When gas-phase silyl group transfer between MoO₂F₂ and SiHCl₃ producing MoO₂(SiCl₃)F and HF is calculated with ωB97M-V//ωB97X-D3(BJ), the Eckart tunneling factor at the highest transition state (100 °C) is 2.2, the Eckart tunneling factor at the highest transition state (200 °C) is 1.6, the Eckart tunneling factor at the highest transition state (300 °C) is 1.4 and the Eckart tunneling factor at the highest transition state (400 °C) is 1.3.
We ran ωB97M-V//ωB97X-D3(BJ) on the gas-phase reaction Mo(CO)5 + HOSiH2OSiH2OH → MoH(OSiH2OSiH2OH)(CO)5 (second reactant: a molecular model of a pair of neighbouring silanols; surface modeled: silica) and found that its Eckart tunneling factor at the highest transition state (100 °C) is 2.8, its Eckart tunneling factor at the highest transition state (200 °C) is 1.9, its Eckart tunneling factor at the highest transition state (300 °C) is 1.5 and its Eckart tunneling factor at the highest transition state (400 °C) is 1.4.